ordered Hf0.5Zr0.5O2 (space group Pc), N at an interstitial site, net spin moment: 0 μB for charge +5, 1 μB for charge +4, metastable defect configuration for charge +5 by DFT-r2SCAN (remark: one charge is never the lowest (negative U); an unsure charge correction; one charge would lose its carrier to a band; a lower structure may be missing; the host itself traps this carrier about as well; this method missed its lab check) -> transition level (+4/+5) above Ev -0.41 eV, transition level (+4/+5) below Ec 4.88 eV
tantalum(V) nitride (space group Cmcm), substitutional Ag impurity at the Ta site, Wyckoff position 8f, coordinated by 6 N at 2.09 Å on average by G₀W₀@r²SCAN + r²SCAN relaxation energies (remark: less sure for a partly filled d or f shell; not converged with the cell's size; not checked against measurements) -> transition level (+2/+4) above Ev 0.07 eV, transition level (−2/+2) above Ev 1.20 eV
wurtzite zinc oxide (space group P63mc), substitutional Pt impurity at the Zn site, lowest-energy structure taken separately for each charge by DFT-r2SCAN (remark: the spin is unsure; one charge would lose its carrier to a band; not checked against measurements) -> double donor level (+1/+2) above Ev -0.02 eV, pressure coefficient of ε(+2/+1) − EV -27 meV/GPa, linear pressure coefficient of E_CBM − ε(+2/+1) 38 meV/GPa
MgZnO2 (space group Pmc21), Sc on Zn's site, an ordered alloy by r²SCAN with HSE06 band edges + a hydrogenic model with r²SCAN's band mass (remark: less sure for a partly filled d or f shell; the host's gap may be too narrow; this method missed its lab check) -> donor level (0/+1) above Ev 3.78 eV, donor level (0/+1) below Ec 0.08 eV